| compound | symmetry | system | functional | remark | result |
|---|---|---|---|---|---|
| amorphous GaZnO_x (Ga/Zn = 1/1) | - | O atom (neighbours Ga at 1.89 Å (which has 5 O), Ga at 1.91 Å (5 O), Zn at 2.09 Å (4 O), Zn at 2.32 Å (5 O); 3.71 Å from the defect) at an O vacancy (charge +2; the missing O was bonded to 1 Ga and 3 Zn; nearest metals Ga at 2.1 Å, Zn at 2.7 Å, Zn at 2.8 Å, Zn at 2.9 Å and Ga at 3.2 Å) | r2SCAN with half a core hole | such values missed their lab check; a learned potential made the glass; includes a lasting rearrangement of the glass | O K-edge NEXAFS onset shift referenced to the same atom without the defect -0.02 eV; ΔE_centroid (O K-edge XAS, relative to the same atom without the defect) -0.08 eV |
| bare amorphous HfO2 | - | ligand transfer O* + CF4 → O-CF3* + F*, which hands F to a top Hf atom (originally bonded to 5 O), 1.19 nm² cell | RPBE//r2SCAN+rVV10 | not checked against measurements; a lower path may exist; one patch of a glass that a learned potential made | forward activation barrier starting from the adsorbed reactant 1.63 eV; TS energy relative to separated reactants 1.90 eV; reverse activation energy 2.92 eV; overall activation barrier (maximum energy increase from any state to a subsequent one) 1.90 eV |
| Ti-site Sb in amorphous TiSi | - | averaged over sites | RPBE on r2SCAN geometries | not checked against measurements; a learned potential made the glass; some hops differ from the host atom's; only 2 sites gave a value; sites were chosen for an easy hop of the host's atom | excess activation energy of vacancy-mediated hopping over Ti's own (hop barrier difference less vacancy binding) -0.37 eV |
| H diffusion along the coincidence interface of Ru(0001) with N-terminated WC-type TaN(0001) | - | matched at 16:13 surface cells, rotated by 13.9°, TaN strained by 2.2% and 2.2% | RPBE | the same calculation in r2SCAN missed its lab check; an idealized interface | activation energy for migration of interstitial H along [21̄1̄0] 0.62 eV; activation energy for migration of interstitial H along [011̄0] 0.62 eV |
| bare Rh(111) | - | N atom (bonded to H and 2 C, and to Rh of the surface) of intact adsorbed HNEt2, coverage 1.01 per nm² | RPBE ΔSCF on r2SCAN+rVV10 geometries | not checked against measurements | core-level N 1s binding-energy shift (relative to N bonded to H and 2 C in gaseous HNEt2, after adding the adsorbate-free surface's work function) 0.21 eV |
| zirconium disilicide | Cmcm | added Na atom, Si-site kick-out, with the displaced Si kept in the cell | r²SCAN | - | Bader charge on Na 0.72 e; magnetic moment on the Na atom 0 μB; relaxation volume 20.4 Å³; closest Na-Si contact 2.46 Å; closest Na-Zr contact 2.65 Å |
| gas-phase DEA channel Mo(CO)₅(thf) + e⁻ → Mo(CO)₅⁻ + THF | - | thf: tetrahydrofuran | PBE0-D3(BJ)//ωB97X-D3(BJ) | not checked against measurements | thermodynamic threshold energy at 0 K -0.93 eV |
| a single Zr adatom at a B step (with a triangular microfacet) of Pt(111) | - | - | RPBE | the same calculation in r2SCAN+rVV10 missed its lab check on barriers; the adatom is metastable, as it's lower once it enters or rearranges the surface | terrace migration energy for hopping, upper terrace 0.164 eV; Ehrlich-Schwoebel (ES) barrier, hopping mechanism, as descent saddle minus terrace saddle 0.817 eV |
| La₂O₃ with an amorphous structure | - | reaction La-O + H2 → La-H + H-O of one molecule with one La-O bond, a single typical 2.41 Å bond between the attacked La (bound to 7 O) and the leaving O (bound to 3 La, angles to the bond 104° and 122°) | PBE0-D3(BJ) on r2SCAN+rVV10 geometries | barely checked against measurements; a learned potential made the glass; other bonds change too; probably about 0.2 eV too low, to judge by coupled cluster on molecules; the search is unsure in glasses with a metal; the attacked bond doesn't fully break; the product is barely a minimum | reaction barrier measured from the molecule's most stable state beside the bond 0.41 eV |
| near-interface V_O, amorphous HfO₂ on 1L WS₂ | - | within a-HfO₂, 5.1 Å beyond interface 2, first shell of 3 Hf | HSE06+D3(BJ) | one site in one model; one charge is only metastable; the defect moves or rebonds away from this site; not converged with the cell's size; a lower structure may be missing; this method missed its lab check | +2/0 trap level above the valence band edge of amorphous HfO₂ 5.09 eV; EC − Et (+2/0, a-HfO₂) 0.47 eV |
| the transition state of the gas-phase protolysis WCl4F + HF → WCl3F2 + HCl | - | doublet path | ωB97X-D3(BJ) | - | r(H–Cl) for the bond being formed 1.47 Å; Mayer bond order of the forming H-Cl bond 0.62 |
| freestanding HfO₂ membrane with (100) faces and 6 cation layers, derived from the polar oIII polymorph (Pca2_1) | - | polar axis: c, supercell: 1×2 (51 Å²), surfaces: bare, defects per supercell: 2 In_Hf + 1 V_O, dopant position: outermost cation layer | LDA on r2SCAN+rVV10 geometries | the same calculation in r2SCAN+rVV10 missed its lab check; the doped film is only metastable; the doped film is only metastable with the dopants in the middle; includes a rearrangement of a face with the dopants in the middle | energy change on moving In from the film's middle to the site, negative if favorable -0.795 eV per In |